Calculated properties

Q: What does PBEsol give for In₄Ga₂NAs₅ [C2, monoclinic]?
A: The average N-site bond length (4 nearest neighbors) is 2.138 Å.

Q: What does PBEsol give for an ultrathin sheet of RuNiCl₆?
A: The mean nearest-neighbour distance is 2.276 Å, the thickness excluding van der Waals radii is 2.527 Å, the lattice constant a is 5.882 Å and the average Ni-site bond length (6 nearest neighbors) is 2.271 Å.